{"formula": "baddeleyite-type hafnium oxide", "case": "Al–S defect pair (Al_{Hf}–S_{O}), charge 0, spin 1/2, on the O site with 3 Hf at a mean 2.08 Å, about C1 symmetry, nucleus: S with 1 Al at 2.25 Å, 1 O at 2.28 Å and 3 Hf at 2.56 to 3.02 Å, part of the defect and with the most spin", "xc": "PBEsol on HSE06 geometries", "remark": "this charge is never the stable one; the isotropic part lacks core polarization", "³³S hfcc a_iso [MHz]": 50.4, "³³S axial hyperfine coupling constant b (where A∥ = a + 2b) [MHz]": 44.3}